{"formula": "bulk AlAs (F-43m) in which 1.56% of the aluminum sites are occupied by cadmium (impurity density 3.4×10²⁰ cm⁻³)", "case": "periodic array of neutral dopants, at the undoped r2SCAN lattice, no spin-orbit coupling", "xc": "LAK on r2SCAN geometries", "remark": "not checked against measurements; its carriers are neither clearly free nor bound; the valence band edge is ill-defined", "dopant-induced energy shift of the lowest-lying state split from the valence-band edge [eV]": -0.188, "spectral weight w of the lowest-lying state split from the VB edge [%]": 31, "ΔE on doping of the 2nd-lowest split VBM level [eV]": 0.133, "spectral weight of the second-lowest sublevel of the split valence band edge [%]": 68}
{"formula": "2H-WS2 (P63/mmc) substitutionally doped with silicon to 7.7×10²⁰ cm⁻³ (2.08% of the sulfur sites)", "case": "bulk layered crystal, periodic array of neutral dopants, at the undoped r2SCAN+rVV10 lattice, no spin-orbit coupling", "xc": "LAK on r2SCAN+rVV10 geometries", "remark": "not checked against measurements; the valence band edge is ill-defined", "dopant-induced energy shift of the lowest-lying state split from the valence-band edge [eV]": -0.289, "spectral weight w of the lowest-lying state split from the VB edge [%]": 43, "ΔE on doping of the 2nd-lowest split VBM level [eV]": 0.355, "spectral weight of the second-lowest sublevel of the split valence band edge [%]": 55}
{"formula": "P63mc phase of GaN incorporating 2.7×10²¹ P atoms per cm³ in place of 6.25% of its N atoms", "case": "periodic array of neutral dopants, at the undoped r2SCAN lattice, no spin-orbit coupling", "xc": "LAK on r2SCAN geometries", "remark": "not checked against measurements; the valence band edge is ill-defined", "dopant-induced energy shift of the lowest-lying state split from the valence-band edge [eV]": -0.246, "spectral weight w of the lowest-lying state split from the VB edge [%]": 53, "ΔE on doping of the 2nd-lowest split VBM level [eV]": 0.769, "spectral weight of the second-lowest sublevel of the split valence band edge [%]": 40}
{"formula": "F-43m 3C-SiC with O impurities filling 3.12% of the Si sites (N_O = 1.5×10²¹ cm⁻³)", "case": "periodic array of neutral dopants, at the undoped r2SCAN lattice, site symmetry mm2, no spin-orbit coupling", "xc": "TASK on r2SCAN geometries", "remark": "not checked against measurements", "ΔE_VBM (doped − undoped, lowest sublevel, minority spin) [eV]": -0.069, "spectral weight of the lowest-lying minority-spin level derived from the valence-band edge [%]": 31, "energy of the second-lowest minority-spin VBM-derived level relative to the undoped VBM [eV]": 0.049, "minority-spin spectral weight of the second-lowest VBM sublevel [%]": 30, "doping-induced energy shift of the third-lowest VBM-derived level, minority spin [eV]": 0.186, "spectral weight of the 3rd-lowest sublevel of the split valence band maximum, minority-spin channel [%]": 26}
{"formula": "GaAlAs2 (P-4m2) with Cd on 3.12% of the Al sites (3.4×10²⁰ cm⁻³)", "case": "ordered alloy, periodic array of neutral dopants, at the undoped r2SCAN lattice, no spin-orbit coupling", "xc": "TASK on r2SCAN geometries", "remark": "not checked against measurements", "dopant-induced energy shift of the lowest-lying state split from the valence-band edge [eV]": -0.298, "spectral weight w of the lowest-lying state split from the VB edge [%]": 17, "ΔE on doping of the 2nd-lowest split VBM level [eV]": 0.109, "spectral weight of the second-lowest sublevel of the split valence band edge [%]": 82}
{"formula": "As-doped β-Ga2O3 (C2/m, 1.67% of Ga sites substituted, 6.3×10²⁰ cm⁻³)", "case": "periodic array of neutral dopants, site beside 6 O, at the undoped r2SCAN lattice, site symmetry m, no spin-orbit coupling", "xc": "r2SCAN", "remark": "not checked against measurements; another form is close in energy, and other methods may prefer it", "dopant-induced energy shift of the lowest-lying state split from the valence-band edge [eV]": -0.120, "spectral weight w of the lowest-lying state split from the VB edge [%]": 9, "ΔE on doping of the 2nd-lowest split VBM level [eV]": -0.005, "spectral weight of the second-lowest sublevel of the split valence band edge [%]": 88}